First-principles data

crystal; theory; remark; result
interstitial H₂ in an amorphous In–Ga–Zn oxide with atomic ratio In:Ga:Zn = 2:2:1; DFT-r2SCAN; "a learned potential made the glass; not checked against measurements"; spread (1σ) over sites adjacent to voids in the lowest barrier for an elementary H₂ diffusion step at charge 0 0.15 eV
amorphous In-Zn-O (In:Zn = 1:3) containing one interstitial N₂ molecule; DFT-r2SCAN; "a learned potential made the glass; not checked against measurements; a lower hop is often missed; one hop doesn't show how mobile it is; the sites that gave a value needn't be typical"; spread (1σ) over sites adjacent to voids in the lowest barrier for an elementary N₂ diffusion step at charge 0 0.36 eV